DFT results

Q: What does HSE06 give for NbRu4Mo5 (P4/mmm) (remark: doubtful: it includes the strain energy of another functional's geometry)?
A: The formation enthalpy is 0.21 eV/atom.

Task: estimate the AK13 result for InGeTe3 (P-31m).
Answer: calculated E_g^dir 1.378 eV

Task: estimate the HSE06 result for cubic perovskite KMnCl3.
Answer: volume per atom 25.6 Å³/atom

Q: What does LDA+SOC give for PdGa6 (P4/mmm)?
A: The density of states N(E) averaged over approximately E_F ± 0.2 eV is 0.328 states/eV per atom.

Q: What does PBEsol give for MnRu4Pb3 (I4/mmm)?
A: The longitudinal sound speed in the polycrystalline material is 4.328 km s⁻¹, the polycrystalline transverse sound velocity is 2.071 km s⁻¹ and the Debye temperature derived from elastic moduli is 271.9 K.

Task: estimate the PBEsol result for NaLaTi2O6 (P4/mmm) (under biaxial strain of -1% in the (100) plane).
Answer: strain energy per atom 3.220 meV atom⁻¹ and direction-averaged in-plane stress σ_ip (positive for tension) -4.255 GPa

Q: What does CAM-B3LYP give for Sc2SO5 (P1) (at 5 GPa)?
A: The calculated E_g^dir is 8.767 eV.

Q: What does HSE06 give for HfTiMo2O10 (P-1) (uniaxial [001] strain of +2.4%) (remark: doubtful)?
A: The directionally averaged hole effective mass (harmonic mean) is 5.663 mₑ.

Task: estimate the DD-RSH-CAM result for C14H8S6 (P21/c) (at 4 GPa).
Answer: calculated E_g^dir 2.366 eV

Task: estimate the PBEsol result for wurtzite-stannite Ag2HgGeS4.
Answer: calculated E_g^dir 0.162 eV

Q: What does vdW-DF-cx give for CrGeAl2 (I4/mmm)?
A: The net magnetic moment μ is 0.00 μB/atom.

Task: estimate the PBEsol result for Co2NiAgAl4 (Pmm2).
Answer: calculated density 6.507 g/cm³, mean nearest-neighbour distance 2.467 Å, a-axis length 2.876 Å, unit cell dimension b 4.169 Å, c lattice constant 8.350 Å and ⟨d⟩ from the Ag site to its 14 NNs 2.752 Å

Q: What does LDA give for C14H12Br4 (P-1) (at 0.5 GPa)?
A: The electron effective mass is 1.07 mₑ.

Q: What does HSE06 give for CoAgBi6 (R-3)?
A: The density of states N(E) averaged over approximately E_F ± 0.2 eV is 0.491 states/eV per atom, the C11 is 64.19 GPa, the C12 is 69.43 GPa, the C13 is 44.74 GPa, the C33 is 59.25 GPa and the C44 is 20.31 GPa.

Q: What does rVV10 give for ScAl3S4F4 (P3m1) (on the lattice of Al3GaS4F4)?
A: The electron effective mass is 0.98 mₑ.

Task: estimate the PBEsol result for YCr2Si2 (I4/mmm).
Answer: formation enthalpy -0.51 eV/atom

Q: What does r2SCAN give for KCN (R3m)?
A: The formation enthalpy is -0.40 eV/atom.
In the lab, KCN (Fm-3m) shows a formation enthalpy of -113 kJ/mol (298 K).

Task: estimate the r2SCAN result for VMoSiC3 (P3m1).
Answer: volume per atom 11.5 Å³/atom

Task: estimate the HSE06 result for Ga4AlP2As3 (Imm2) (-2.4% biaxial strain in the (010) plane).
Answer: calculated E_g^dir 1.703 eV and median of the optical transition energies 5.284 eV

Q: What does r2SCAN+rVV10 give for Ga5B3N7As (P3m1)?
A: The volume per atom is 10.6 Å³/atom.

Task: estimate the MACE-MPA-0 (machine-learned potential) result for MoMn3Se4 (P-43m).
Answer: bulk elastic modulus 18 GPa

Task: estimate the r2SCAN result for MnNiSb2 (P-3m1) (remark: not the ground state).
Answer: longitudinal sound speed in the polycrystalline material 4.158 km s⁻¹, polycrystalline transverse sound velocity 2.256 km s⁻¹ and Debye temperature derived from elastic moduli 278.7 K

Task: estimate the SevenNet-l3i5+D3(BJ) (machine-learned potential) result for CdHgZn2Se4 (Pm).
Answer: volume per atom 25.7 Å³/atom

Task: estimate the WC result for TiRuFeAl (F-43m).
Answer: net magnetic moment μ 0.18 μB/atom